DFT results

rhombohedral LaGaO3 (R-3c) by r2SCAN => highest polar LO phonon frequency 661 cm⁻¹
BiGaTe (Pm) by r2SCAN and r2SCAN+rVV10 => highest polar LO phonon frequency 234 cm⁻¹
CaFeSn(PO4)3 (R3c) by r2SCAN+U and HSE06 => highest polar LO phonon frequency 1267 cm⁻¹
BaCu4S3 (Cmcm) by r2SCAN (remark: has imaginary modes) => highest polar LO phonon frequency 321 cm⁻¹
ordered La2Se0.5S2.5 (Immm) by r2SCAN and r2SCAN+rVV10 => highest polar LO phonon frequency 325 cm⁻¹
LiRhO2 (Fd-3m) by r2SCAN => highest polar LO phonon frequency 621 cm⁻¹
cubic perovskite SrSiO3 by r2SCAN => highest polar LO phonon frequency 783 cm⁻¹
ZnAl2S4 (Fd-3m) by r2SCAN => highest polar LO phonon frequency 478 cm⁻¹
ZnBeTe2 (Pmn21) by r2SCAN and r2SCAN+rVV10 => highest polar LO phonon frequency 465 cm⁻¹
CuCdVO4 (Cmcm) by r2SCAN => highest polar LO phonon frequency 870 cm⁻¹
V2SiO4 (Pnma) by r2SCAN+U and HSE06 => highest polar LO phonon frequency 1042 cm⁻¹
MgTiRhGa (F-43m) by r2SCAN => highest polar LO phonon frequency 342 cm⁻¹
Sn4O(PO4)2 (P2_1/c) by r2SCAN => highest polar LO phonon frequency 1132 cm⁻¹
BaBi2O4 (C2/m) by r2SCAN and r2SCAN+rVV10 => highest polar LO phonon frequency 673 cm⁻¹
Li2B2S5 (Cmcm) by r2SCAN => highest polar LO phonon frequency 957 cm⁻¹
Ni4Ta2O9 (P-3c1) by r2SCAN+U and HSE06 => highest polar LO phonon frequency 786 cm⁻¹
BaLaAuSeS2 (Cmcm) by r2SCAN and r2SCAN+rVV10 => highest polar LO phonon frequency 264 cm⁻¹
YFeO3 (P6_3/mmc) by r2SCAN+U and HSE06 => highest polar LO phonon frequency 729 cm⁻¹
serrabrancaite (MnPO4·H2O) by r2SCAN+U and HSE06 => highest polar LO phonon frequency 3382 cm⁻¹
Rb3(B12H12)I (R-3m) by r2SCAN => highest polar LO phonon frequency 2587 cm⁻¹
tetradymite-type Bi2Te2Se (R-3m) by r2SCAN and r2SCAN+rVV10 => highest polar LO phonon frequency 158 cm⁻¹
Bi5CuS8 (C2) by r2SCAN => highest polar LO phonon frequency 316 cm⁻¹
CaMnGe (P4/nmm) by r2SCAN+U and HSE06 => highest polar LO phonon frequency 230 cm⁻¹
CaCu3Ti4O12 (Im-3) by r2SCAN and HSE06 => highest polar LO phonon frequency 784 cm⁻¹